DFT results

Compound  Method  Field gradient Vzz (H) [×10²¹ V/m²]  Field gradient's asymmetry (H)  Quadrupole coupling size (H) [MHz]  Highest NQR line (H) [MHz]  Field gradient Vzz (I) [×10²¹ V/m²]  Field gradient's asymmetry (I)
laurionite-type lead hydroxyiodide  DFT-r2SCAN  4.28  0.00  0.296  0.222  7.48  0.12